Simulation summary

## BrI2Rb3 (space group P-3m1)
GGA-PBEsol results
mean atomic volume: 46 Å^3/atom

## BaN2Zn2 (space group P-3m1)
r²SCAN results
theoretical smallest direct gap: 1.166 eV